formula & symmetry & system & functional & remark & ionization energy [eV] \\
\hline
monoclinic holmium oxysulfate (Ho₂O₂(SO₄)) & C2/c & (310) slab & r2SCAN meta-GGA & 4f levels left out & 7.03 \\
Sr2Zn2As3 & C2/m & (111) surface & r2SCAN meta-GGA & - & 3.36 \\
SrSiN2 & P21/c & (100) surface & r2SCAN+rVV10 & - & 2.34 \\
SrGa2As2O7 & R32 & (0001) surface & r2SCAN meta-GGA & - & 4.46 \\
tetragonal Ag₂CdSnTe₄(001) surface & I4̄2m & - & r2SCAN meta-GGA & - & 5.19 \\
monoclinic Ba₂FeO₄(001) surface & P2₁/c & - & r2SCAN meta-GGA & - & 3.15 \\
orthorhombic lanthanum titanium oxynitride (LaTiO₂N) & I2₁2₁2₁ & (103) slab & r2SCAN meta-GGA & - & 4.72 \\
orthorhombic CsHoCdTe₃(010) surface & Cmcm & - & r2SCAN+rVV10 & 4f levels left out & 2.83 \\
CuAl3Sb2Se2 & P-4m2 & (001) surface & r2SCAN meta-GGA & - & 5.48 \\
tetragonal Mg₂TeSe(112) surface & P4̄m2 & - & r2SCAN meta-GGA & - & 6.12 \\
Rb3NaRu2O8 & P-3m1 & (11-20) surface & r2SCAN meta-GGA & - & 4.51 \\
MgFeGaO4 & P4122 & (110) surface & r2SCAN meta-GGA & - & 4.94 \\